Simulation summary

formula & space group & theory & result \\
\hline
Pd2ZnSi & Cmcm, orthorhombic & r²SCAN & Im ε_inter at ħω = 3 eV 10; Im ε_inter at ħω = 5 eV 7.1 \\
Ag2Au3Al2 & C2/m, monoclinic & r²SCAN & Im ε_inter at ħω = 3 eV 8.7; Im ε_inter at ħω = 5 eV 3.9 \\
AuIn2Se4 & I-4, tetragonal & r2SCAN+rVV10 & Im ε_inter at ħω = 0.5 eV 11; Im ε_inter at ħω = 0.75 eV 9.5; Im ε_inter at ħω = 1 eV 3.4; Im ε_inter at ħω = 1.25 eV 1.7; Im ε_inter at ħω = 1.5 eV 1.6; Im ε_inter at ħω = 2 eV 1.3 \\
CaPd6Ga4 & P-6m2, hexagonal & r²SCAN & Im ε_inter at ħω = 0.5 eV 70; Im ε_inter at ħω = 0.75 eV 55; Im ε_inter at ħω = 1 eV 38; Im ε_inter at ħω = 1.25 eV 31; Im ε_inter at ħω = 1.5 eV 24; Im ε_inter at ħω = 2 eV 15 \\
Ba3ZnFe2O9 & P-3m1 & r2SCAN+U & Im ε_inter at ħω = 0.5 eV 37; Im ε_inter at ħω = 0.75 eV 21; Im ε_inter at ħω = 1 eV 9.6; Im ε_inter at ħω = 1.25 eV 7.2; Im ε_inter at ħω = 1.5 eV 5.8; Im ε_inter at ħω = 2 eV 4.6 \\
YScRu4 & F-43m, cubic & r²SCAN & Im ε_inter at ħω = 3 eV 12; Im ε_inter at ħω = 5 eV 7.6 \\
YbCu & Pnma, orthorhombic & r²SCAN & Im ε_inter at ħω = 0.5 eV 87; Im ε_inter at ħω = 0.75 eV 66; Im ε_inter at ħω = 1 eV 41; Im ε_inter at ħω = 1.25 eV 35; Im ε_inter at ħω = 1.5 eV 24; Im ε_inter at ħω = 2 eV 14 \\
Ca2AgZn5 & Cmcm, orthorhombic & r²SCAN & Im ε_inter at ħω = 0.5 eV 107; Im ε_inter at ħω = 0.75 eV 76; Im ε_inter at ħω = 1 eV 50; Im ε_inter at ħω = 1.25 eV 33; Im ε_inter at ħω = 1.5 eV 24; Im ε_inter at ħω = 2 eV 13 \\